DFT results

At the r2SCAN+rVV10 level, a freestanding (110)-oriented film of rocksalt MgO (Fm-3m, 10 cation layers thick) (2×2 cell, with 1 × (O replaced by 2 F) on each face per 50 Å² cell) (remark: not checked against measurements) shows a surface stress component parallel to the 5.92 Å lattice vector (positive = tensile) of -3.51 N/m, a surface stress f⊥ (perpendicular to the 5.92 Å cell edge, positive for tension) of 2.93 N/m and an absolute value of the shear surface stress τxy with x parallel to the 5.92 Å lattice vector of 0.09 N/m.